{"compound": "clean (0001) surface of cobalt in comparison with amorphous SiO2 bearing 4.1 OH per square nanometer", "system": "initial uptake of tetrakis(dimethylamido)molybdenum with no inhibitor, under 10 Pa of precursor", "method": "transition-state theory on optB88-vdW//r2SCAN+rVV10 (no better than guessing on published processes)", "remark": "r2SCAN+rVV10 missed its lab check on sticking probabilities; first steps on ideal surfaces, not a film's selectivity; one patch of a glass that a learned potential made; the slab has a lower form; this approach missed its lab check on selectivity; uptake on Co(0001) may be too high; uptake on SiO2 may be too high", "log10 of the uptake rate on Co(0001) over that on SiO2 (150 °C)": 0.0, "log10 of the uptake rate on Co(0001) over that on SiO2 (250 °C)": 0.0, "log10 of the uptake rate on Co(0001) over that on SiO2 (350 °C)": 0.0}